First-principles data

According to rMS-RPBEl, orthorhombic NbMo2Si6 (C222) ((001) plane strained biaxially by +2%, remaining dimensions unchanged) has an average DOS within approximately ±0.2 eV of the Fermi level of 0.281 states/eV per atom.
At the r2SCAN+rVV10 level, Cd2Hg2ZnS5 (R3m) shows a ΔEf of -0.6 eV atom⁻¹.